DFT results

PNO (No. 145), substitutional silicon impurity at the phosphorus site (SiP), 1 out of 18 / hybrid DFT (HSE06) / cell length a 4.765 Å / cell parameter along the c axis 5.242 Å / ⟨d_NN⟩ (dopant site, 4-fold coordination) 1.648 Å / atomic volume change ΔΩ/Ω_0 1.381 %